monoclinic HfO2, complex of fluorine at an interstitial site and fluorine at the oxygen position, charge -1, spin 1/2, on the O site with 3 Hf at a mean 2.08 Å, about C1 symmetry, nucleus: O with 4 Hf at 2.13 to 2.23 Å, 2.23 Å from the atom with the most spin; DD-PBE0 on HSE06 geometries; a_iso(¹⁷O): -4.25 MHz; oxygen-17 anisotropic hyperfine constant b, defined by A∥ = a + 2b: -4.17 MHz; ¹⁷O quadrupole coupling constant: -1.06 MHz; atomic spin population (Voronoi partitioning): 0.053 electrons
In-Zn-O in the amorphous phase (In:Zn at. ratio 1:1), O atom (bonded to 2 In and 2 Zn; 3.13 Å from the defect) at interstitial H (charge -1; as a hydroxyl; nearest metals Zn at 2.5 Å, Zn at 2.5 Å, Zn at 2.6 Å, In at 2.6 Å and In at 2.6 Å); LAK on r²SCAN geometries (remark: such values missed their lab check; a learned potential made the glass; metals trap two of the electrons, and in HSE06 such forms are almost never as stable as charge +1); ¹⁷O quadrupole coupling C_Q (eQV_zz/h): -2.57 MHz
amorphous Al2O3 surface with an OH density of 7.2 nm⁻², H2 adsorbed on a full inhibitor layer of acetic acid (bound by AcOH + OH* → C2H3O2* + H2O; 5.4 per nm²), in-plane cell area 1.11 nm², pressure of the gas 10 Pa; transition-state theory on rev-vdW-DF2//r²SCAN+rVV10 (remark: r2SCAN+rVV10 missed its lab check on layers' densities and losses; one patch of a glass that a learned potential made; the reference surface relaxed to a lower form; the slab has a lower form); log10 of the equilibrium fractional coverage by the intact molecule at 250 °C, ignoring reactions: -7.9
a-In–Ga–Zn–O with cation ratio In:Ga:Zn = 1:3:2, Zn atom (bonded to 5 O at 1.95 to 2.26 Å), no defects, quench #3; HSE06 on r²SCAN geometries (remark: such values missed their lab check; a learned potential made the glass); ⁶⁷Zn quadrupole coupling constant (C_Q): 19.2 MHz
In-Zn-O in the amorphous phase (In:Zn at. ratio 2:1), O atom (bonded to 4 In; 3.25 Å from the defect) at an O vacancy (charge +2; the missing O was bonded to 4 In; nearest metals In at 2.0 Å, In at 2.1 Å, In at 2.3 Å, In at 2.6 Å and In at 3.4 Å); r2SCAN meta-GGA (remark: such values missed their lab check; a learned potential made the glass); ¹⁷O quadrupole coupling C_Q (eQV_zz/h): -1.98 MHz; quadrupolar asymmetry parameter η_Q: 0.83
α-Si3N4 [P31c], hafnium at the silicon position, Wyckoff 6c, CN = 4 (N), d_avg = 1.74 Å; HSE06 hybrid DFT (remark: spin-orbit coupling matters here, and is left out; less sure for a partly filled d or f shell; a charge may not be stable; the carriers may be the host's own; the host's gap may be too narrow); (1−/2−) CTL above the VBM: 5.49 eV; (1−/2−) CTL below the CBM: 0.64 eV; (2−/3−) CTL above the VBM: 5.56 eV; (2−/3−) CTL below the CBM: 0.57 eV; (3−/4−) CTL above the VBM: 5.64 eV; (3−/4−) CTL below the CBM: 0.49 eV
an O vacancy in amorphous In-Ga oxide (In:Ga = 1:1), 180-atom sample no. 5; DD-PBE0 + transition-state theory with r²SCAN prefactors (remark: a learned potential made the glass; not checked against measurements); defect diffusivity at 100 °C in charge state +2, as log10(D in cm²/s): -14.7; defect diffusivity at 200 °C in charge state +2, as log10(D in cm²/s): -12.1; defect diffusivity at 300 °C in charge state +2, as log10(D in cm²/s): -10.3; defect diffusivity at 400 °C in charge state +2, as log10(D in cm²/s): -9.1
wet-etch step in which aqueous F⁻ breaks the Si-N bond of the SiCN cluster model Si(OH)3-NHSi(CH3)3, with 3 extra explicit water molecules and 1 M etchant, via an associative route; ωB97M-V/C-PCM//B3LYP-D4 (remark: this method missed its lab check); relative Gibbs energy of TS4 (Si-N bond breaking, 25 °C, separated reactants set to zero): 43.6 kJ/mol; free energy of the product complex with respect to the isolated reactants at 25 °C: 1.1 kJ/mol
gas-phase reaction Ti(NEt2)4 + H2 → TiH(NEt2)3 + HNEt2; transition-state theory on ωB97M-V//PBE0-D3(BJ) (remark: not checked against measurements); log10(k_obs/s⁻¹) under pseudo-first-order conditions, 100 Pa co-reactant, 200 °C: -10.2; log10(k_obs/s⁻¹) under pseudo-first-order conditions, 100 Pa co-reactant, 300 °C: -7.9; log10(k_obs/s⁻¹) under pseudo-first-order conditions, 100 Pa co-reactant, 400 °C: -6.2
amorphous InGaZnO4 of low density (5.24 g/cm³), Ga atom (bonded to 3 O and 1 H; to 4 O without the defect; 1.84 Å from the defect) at an O vacancy holding one H (charge -1; as H on metal; the missing O was bonded to 2 Ga and 1 Zn; nearest metals Ga at 1.8 Å, Ga at 1.9 Å, Zn at 2.4 Å, Zn at 3.1 Å and Zn at 3.3 Å); HSE06 on r²SCAN geometries (remark: such values missed their lab check; a learned potential made the glass; metals trap two of the electrons, and in HSE06 such forms are almost never as stable as charge +1); C_Q(⁷¹Ga): 39.7 MHz
a single Ir adatom on Cu(111) under 1.5% of biaxial compression; r²SCAN+rVV10; shortest distance to an Cu atom at the most stable adsorption site: 2.33 Å; h_ad at the global-minimum site (zero at the clean surface's outermost atom): 1.77 Å; Bader charge in the most favourable adsorption site: -0.42 e; abs(m_s) of the adatom from Hirshfeld partitioning, lowest-energy adsorption site: 0.83 Bohr magnetons
CH4 adsorbed on Si-terminated HfSi(210) (axes b < c < a); r²SCAN+rVV10//rev-vdW-DF2 (remark: the same calculation in rev-vdW-DF2 missed its lab check on binding energies); G_ads (harmonic), 10 Pa, 200 °C: 0.61 eV; G_ads (harmonic), 10 Pa, 300 °C: 0.80 eV; G_ads (harmonic), 10 Pa, 400 °C: 0.99 eV